First-principles data

* ScBi₂S₄Cl (0 1 0) (C2/m), 7.8 Å film: r2SCAN+D3(BJ)-ATM ionization potential 6.55 eV
* RhPCl2, Te substituting for P in a sheet, 1 in 9: AM05 (remark: doubtful) ionization potential 5.50 eV
* GaTeSiAs (P3m1), atomically thin sheet, 1 layer: HSE06+D3 (remark: doubtful) ionization potential 5.85 eV
* Pb₄SnS₅ (1 0 0) (I4/m), 13.9 Å film: HISS+SOC ionization potential 4.61 eV
* Ca₂CdAs₂ (0 1 0) (Cmc2₁), 16.2 Å film: DFT (LDA) ionization potential 3.38 eV
* Ge₆SnSe₈ (R3̄), atomically thin sheet, 2 layers: HISS ionization potential 5.96 eV
* In₂Se₅ (1 0 0) (I4/m), 7.3 Å film: MS0 ionization potential 6.19 eV
* BeCdSe₂ (1 1 0) (I4̄2d), 8.0 Å film: DFT (LDA) ionization potential 6.12 eV